Simulation summary

Calculations on amorphous indium tin zirconium tungsten oxide (In0.52Sn0.25Zr0.13W0.1O1.84) with DFT-r2SCAN (remark: a learned potential made the glass) yield an ε(0) of 18.1. With DFT-r2SCAN, we obtain for amorphous Ge7Se55Te38 (remark: a learned potential made the glass) an ε(0) of 18.9. Calculations on amorphous Al54Hf32Zr14 oxide with DFT-r2SCAN (remark: a learned potential made the glass) yield an ε(0) of 14.4. With r2SCAN+rVV10, we obtain for amorphous tantalum yttrium silicon oxide (Ta0.52Y0.37Si0.11O2.075) (remark: a learned potential made the glass) a mass density (ρ) of 6.573 g/cm3, a Young's modulus E of 105 GPa, a cation coordination number (mean) of 5.96, a mean bond length of 2.094 Å and an E_form of -3.35 eV atom⁻¹. Calculations on amorphous titanium niobium lanthanum oxide (Ti0.63Nb0.24La0.13O2.055) with r2SCAN with HSE06's shift (remark: a learned potential made the glass) yield a theoretical Tauc-plot optical bandgap of 4.16 eV and a n(633 nm) of 2.288. Calculations on amorphous silicon magnesium aluminum oxide (Si0.67Mg0.28Al0.05O1.695) with r2SCAN with HSE06's shift (remark: a learned potential made the glass) yield a theoretical Tauc-plot optical bandgap of 6.36 eV and a n(633 nm) of 1.543. Calculations on a-HfScON (30.3 at.% Hf, 6.7 at.% Sc, 47.9 at.% O and 15.1 at.% N) with r2SCAN+rVV10 (remark: a learned potential made the glass) yield a mass density (ρ) of 8.857 g/cm3, a Young's modulus E of 155 GPa, a cation coordination number (mean) of 6.00, a mean bond length of 2.121 Å and an E_form of -3.22 eV atom⁻¹. Calculations on a-IGTO (Ga:In:Sn = 39:34:27) with DFT-r2SCAN (remark: a learned potential made the glass) yield an ε(0) of 15.2. With a learned potential, we obtain for amorphous Ge18Si14Te55.8Se12.2 a mass density (ρ) of 4.653 g/cm3, a number density of 28.64 atoms/nm³ and an average coordination number of 2.691. With r2SCAN+rVV10, we obtain for amorphous Ti54La46 oxide (remark: a learned potential made the glass) a mass density (ρ) of 5.197 g/cm3, a Young's modulus E of 104 GPa, a cation coordination number (mean) of 6.43, a mean bond length of 2.253 Å and an E_form of -3.59 eV atom⁻¹. With DFT-HSE06, we obtain for non-crystalline SiO2-Al2O3-TiO2 (molar ratio 75.3:17.6:7.1) (remark: a learned potential made the glass) a theoretical band gap including tail states of 4.64 eV. With r2SCAN+rVV10, we obtain for a-HZO (Zr:Hf = 62:38) (remark: a learned potential made the glass) a mass density (ρ) of 6.997 g/cm3, a Young's modulus E of 141 GPa, a cation coordination number (mean) of 6.50, a mean bond length of 2.120 Å and an E_form of -3.68 eV atom⁻¹. Calculations on a-ITZO (In:Sn:Zn = 54:25:21) with r2SCAN+rVV10 (remark: a learned potential made the glass) yield a mass density (ρ) of 6.681 g/cm3, a Young's modulus E of 111 GPa, a cation coordination number (mean) of 5.43, a mean bond length of 2.109 Å and an E_form of -1.74 eV atom⁻¹. With r2SCAN+rVV10, we obtain for a-S-Ge-Se (22 at.% Ge and 13 at.% Se, balance S) (remark: a learned potential made the glass) a mass density (ρ) of 2.730 g/cm3, a Young's modulus E of 11.4 GPa, an average coordination number of 2.44, a mean bond length of 2.218 Å and an E_form of -0.152 eV atom⁻¹. With a learned potential, we obtain for a-SiYAlTiON (16.8 at.% Si, 10.7 at.% Y, 7.6 at.% Al, 3.1 at.% Ti, 51.3 at.% O and 10.5 at.% N) a mass density (ρ) of 3.512 g/cm3, a number density of 77.14 atoms/nm³ and a mean coordination number (CN) of cations of 4.858. With r2SCAN+rVV10, we obtain for amorphous zinc gallium oxide (Zn0.59Ga0.41O1.205) (remark: a learned potential made the glass) a mass density (ρ) of 5.308 g/cm3, a Young's modulus E of 93.9 GPa, a cation coordination number (mean) of 4.23, a mean bond length of 1.937 Å and an E_form of -1.76 eV atom⁻¹. Calculations on amorphous hafnium tantalum zirconium lanthanum oxide (Hf0.27Ta0.27Zr0.24La0.22O2.025) with DFT-r2SCAN (remark: a learned potential made the glass) yield an ε(0) of 22.0. Calculations on amorphous Ge17Se68Te15 with r2SCAN+rVV10 (remark: a learned potential made the glass) yield a mass density (ρ) of 4.489 g/cm3, a Young's modulus E of 14.6 GPa, an average coordination number of 2.39, a mean bond length of 2.436 Å and an E_form of -0.0667 eV atom⁻¹. Calculations on amorphous titanium hafnium aluminum oxide (Ti0.5Hf0.37Al0.13O1.935) with r2SCAN+rVV10 (remark: a learned potential made the glass) yield a mass density (ρ) of 6.076 g/cm3, a Young's modulus E of 142 GPa, a cation coordination number (mean) of 5.91, a mean bond length of 1.999 Å and an E_form of -3.46 eV atom⁻¹. With DFT-HSE06, we obtain for a-S-As-Ge (27 at.% As and 14 at.% Ge, balance S) (remark: a learned potential made the glass) a theoretical band gap excluding tail states of 2.65 eV. Calculations on amorphous Hf72Mg23Al5 oxynitride with 27% N with DFT-r2SCAN (remark: a learned potential made the glass) yield an ε(0) of 19.3. With DFT-r2SCAN, we obtain for amorphous hafnium silicon barium oxide (Hf0.53Si0.27Ba0.2O1.8) (remark: a learned potential made the glass) an ε(0) of 12.7. With DFT-r2SCAN, we obtain for a-Ge-Se-As-Sb (31 at.% Se, 15 at.% As and 12 at.% Sb, balance Ge) (remark: a learned potential made the glass) an ε(0) of 21.2. With DFT-r2SCAN, we obtain for amorphous lead germanium tellurium oxide (Pb0.48Ge0.17Te0.35O1.52) (remark: a learned potential made the glass) an ε(0) of 16.7. With r2SCAN+rVV10, we obtain for amorphous Y61Zr39 oxide (remark: a learned potential made the glass) a mass density (ρ) of 5.221 g/cm3, a Young's modulus E of 122 GPa, a cation coordination number (mean) of 6.27, a mean bond length of 2.226 Å and an E_form of -3.77 eV atom⁻¹. With DFT-r2SCAN, we obtain for amorphous Ni-Ta-P alloy (10 at.% Ta and 8 at.% P, balance Ni) (remark: a learned potential made the glass) a mass density (ρ) of 10.06 g/cm3, an average coordination number of 12.1, a mean bond length of 2.508 Å and an E_form of -0.143 eV atom⁻¹. With r2SCAN with HSE06's shift, we obtain for amorphous As18S76Te6 (remark: a learned potential made the glass) a n(1550 nm) of 2.390. Calculations on a-Se-Te-Si (32 at.% Te and 31 at.% Si, balance Se) with DFT-r2SCAN (remark: a learned potential made the glass) yield an ε(0) of 7.53. Calculations on a-Te-Se-Ge-Sb (14 at.% Se, 11 at.% Ge and 10 at.% Sb, balance Te) with r2SCAN with HSE06's shift (remark: a learned potential made the glass) yield a n(1550 nm) of 4.269. With r2SCAN with HSE06's shift, we obtain for a-Se-Si (46 at.% Si, balance Se) (remark: a learned potential made the glass; this method failed a lab check: Tauc gap, between like materials) a theoretical Tauc-plot optical bandgap of 2.11 eV. Calculations on a-YZrON (36.3 at.% Y, 5.9 at.% Zr, 41.1 at.% O and 16.8 at.% N) with r2SCAN+rVV10 (remark: a learned potential made the glass) yield a mass density (ρ) of 5.129 g/cm3, a Young's modulus E of 114 GPa, a cation coordination number (mean) of 5.68, a mean bond length of 2.281 Å and an E_form of -3.12 eV atom⁻¹. With r2SCAN with HSE06's shift, we obtain for a-SiMgBON (22.2 at.% Si, 16.4 at.% Mg, 3.4 at.% B, 42.4 at.% O and 15.7 at.% N) (remark: a learned potential made the glass) a theoretical Tauc-plot optical bandgap of 5.41 eV and a n(633 nm) of 1.689.